Simulation summary

DFT (r2SCAN) gives orthorhombic magnesium silicon phosphide (MgSiP2) (Pna2_1) (remark: signs depend on the cell's orientation) an electro-optic tensor element r33 of -1.50 pm/V, an electro-optic tensor element r42 of 1.41 pm/V, an electro-optic tensor element r23 of 1.28 pm/V, an electro-optic tensor element r51 of 1.17 pm/V and an electro-optic tensor element r13 of 1.10 pm/V.